Calculated properties

Calculations on monoclinic Pb5SnTe6 (space group C2/m) (under biaxial strain of +2.25% in the (100) plane, other dimensions fixed) with r2SCAN yield a calculated smallest direct gap of 0.819 eV.
With r2SCAN+rVV10, we obtain for monoclinic MoS4Sn (space group Cm) an average volume per atom of 20.5 Å³ per atom.
Calculations on rhombohedral AsF6Rh (space group R-3) with WC yield an E_form of -1.67 eV per atom.
With LDA, we obtain for cubic AlIrRuTi (space group F-43m) an E_form of -0.96 eV per atom.
Calculations on tetragonal Mg2Pd3Zn (space group P4/mmm) with PBEsol yield an elastic modulus C33 of 141.8 GPa, an elastic modulus C44 of 73.59 GPa, a polarization-averaged intraband plasma energy of 6.553 eV, a bare in-plane plasma frequency ωp,ab of 6.054 eV, a free-carrier plasma energy in the c direction of 7.449 eV and a ρ0λ averaged over transport directions of 12.45 10⁻¹⁶ Ω m².
Calculations on cubic MgPd2Y (space group Fm-3m) (keeping the MgYAu2 lattice) with PBEsol yield a mean density of states in a window of roughly ±0.2 eV centred on EF of 0.516 states/eV per atom and a Fermi-surface average of vF of 6.809 10⁵ m/s.
With mTASK, we obtain for orthorhombic NO2SrV (space group Ima2) (keeping the SrTaNO2 lattice) a calculated band-gap energy of 0.00 eV.
With HSE06+D3(BJ), we obtain for monoclinic OSb2Se2 (space group C2/m) an average volume per atom of 22.1 Å³ per atom.
With WC, we obtain for triclinic ordered Si1.75Ge1.25P4 (space group P1) (remark: doubtful) a hole eff. mass (directional harmonic avg.) of 1.670 m0.
Calculations on tetragonal AlCuIr2 (space group P4mm) (keeping the Ag2CuAl lattice) with PBEsol yield a calculated band-gap energy of 0.00 eV.
Calculations on orthorhombic GaInS2Se (space group Cmc21) with r2SCAN+rVV10 yield a hole eff. mass (directional harmonic avg.) of 0.825 m0.
With PBEsol, we obtain for rhombohedral RhTi4 (space group R-3m) an elastic modulus C33 of 271.9 GPa, an elastic modulus C44 of 70.98 GPa, a polarization-averaged intraband plasma energy of 3.378 eV, a bare in-plane plasma frequency ωp,ab of 3.502 eV, a ρ0λ averaged over transport directions of 11.62 10⁻¹⁶ Ω m² and a ρ0λ within the basal plane of 10.52 10⁻¹⁶ Ω m².
With LDA+SOC, we obtain for rhombohedral GeMo3SnTi3 (space group R3) a mean density of states in a window of roughly ±0.2 eV centred on EF of 1.105 states/eV per atom.
Calculations on tetragonal Fe2LaSi2 (space group I4/mmm) with HISS yield a minimum optical phonon frequency ω_min at the Γ point (imaginary modes negative) of 135.6 1/cm.
With HSEsol, we obtain for tetragonal AgCl4Cu3 (space group I-42m) (-0.8% (001) biaxial strain) (remark: without LO-TO splitting) a top zone-centre optical mode of 246 1/cm.
Calculations on BiFeB2O6 (space group R-3) (on the lattice of YFeB2O6) with HSE06 yield a magnetic moment of 0.50 μ_B/atom.
With HSE06, we obtain for VIrGe (space group F-43m) a calculated band-gap energy of 1.30 eV.
With WC, we obtain for tetragonal K2MgSiTe4 (space group I-4) (remark: without LO-TO splitting) a top zone-centre optical mode of 356 1/cm.
With r2SCAN, we obtain for rhombohedral AlCNb2 (space group R3m) a mean density of states in a window of roughly ±0.2 eV centred on EF of 0.365 states/eV per atom, a Fermi-surface average of vF of 5.225 10⁵ m/s, a polarization-averaged intraband plasma energy of 4.849 eV, a bare in-plane plasma frequency ωp,ab of 5.700 eV, a free-carrier plasma energy in the c direction of 2.357 eV and a ρ0λ averaged over transport directions of 13.23 10⁻¹⁶ Ω m².
Calculations on tetragonal Ga6MgTi (space group P4/mmm) with r2SCAN+D3(BJ) yield an E_form of -0.20 eV per atom.
With HSE06, we obtain for rhombohedral ordered In0.75Al0.25Sb0.25As0.75 (space group R3m) a calculated band-gap energy of 0.53 eV.
With SOGGA, we obtain for cubic Cr2VW (space group Fm-3m) (remark: without LO-TO splitting) a top zone-centre optical mode of 321 1/cm.
With HSEsol, we obtain for α-VIr (space group Cmmm) (-1.5% uniaxial strain along [100]) a calculated band-gap energy of 0.00 eV.
With PBEsol, we obtain for cubic Pd7V (space group Fm-3m) a mean density of states in a window of roughly ±0.2 eV centred on EF of 1.466 states/eV per atom, a spin polarisation in the vicinity of the Fermi level of 27.71 %, a shear modulus (VRH average) of 72.88 GPa, a Young's modulus (Voigt–Reuss–Hill average) of 194.9 GPa, an elastic modulus C11 of 255.7 GPa and an elastic modulus C12 of 171.6 GPa.